DFT results

Sc2NbB5 (scandium niobium boride) in #51; DFT (r2SCAN); modulus of elasticity in shear 207 GPa; E 472 GPa
Ca4Al3CrSiBO14 in #1; r2SCAN+U; modulus of elasticity in shear 52 GPa; E 136 GPa
CaPt2O4 in P42/mmc; DFT (PBEsol); modulus of elasticity in shear 45 GPa; E 117 GPa
LaRh3SiB in P-6m2; DFT-LDA; modulus of elasticity in shear 95 GPa; E 248 GPa
OsTc7N4 (osmium technetium nitride) in #164; DFT (r2SCAN); modulus of elasticity in shear 189 GPa; E 485 GPa
V2P3 in C2/m; DFT (r2SCAN); modulus of elasticity in shear 125 GPa; E 297 GPa
Ti7MnFe16Si8 (titanium manganese iron silicide) in #225; DFT (r2SCAN); modulus of elasticity in shear 167 GPa; E 410 GPa
Pt3AuInBi2Te in #156; DFT (PBEsol); modulus of elasticity in shear 27 GPa; E 74 GPa
Cu3NbTe2S2 in #35; DFT (r2SCAN); modulus of elasticity in shear 26 GPa; E 64 GPa
MoReB4 (molybdenum rhenium boride) in #187; DFT (r2SCAN); modulus of elasticity in shear 259 GPa; E 614 GPa
Ti5Ag2C3 (titanium silver carbide) in #166; DFT (PBEsol); modulus of elasticity in shear 71 GPa; E 184 GPa
W2AlSi3 (tungsten aluminum silicide) in #99; DFT (r2SCAN); modulus of elasticity in shear 158 GPa; E 381 GPa